Crystal; Symmetry; Theory; Longitudinal speed of sound in a polycrystal [km/s]; Transverse speed of sound in a polycrystal [km/s]; Elastic Debye temperature [K]; observed
InGaAl2Sb4; Amm2; r2SCAN meta-GGA; 4.311; 2.456; 259.4; -
Ra2NaO6Cl; Fm-3m; PET-MAD-S 1.6 (machine-learned potential); 4.577; 2.691; 373.8; -
antifluorite Mg2Ge; Fm-3m; DFT-LDA; 6.016; 3.754; 448.6; Debye temperature = 363 K (300 K)
LuIrCoIn intermetallic; F-43m; SevenNet-l3i5 (machine-learned potential); 3.747; 1.608; 209.8; -
YHfPdCu; F-43m; SevenNet-0 (machine-learned potential); 3.791; 1.607; 201.5; -
CsRb2KH4 (cesium rubidium potassium hydride); Cmmm; HSE06 hybrid DFT; 2.979; 1.814; 197.7; -
VCrPt4 intermetallic; Pmmm; DFT (PBEsol); 5.061; 2.796; 384.9; -
Sr4SbPBr2; I-4m2; DFT (PBEsol); 3.609; 2.110; 217.6; -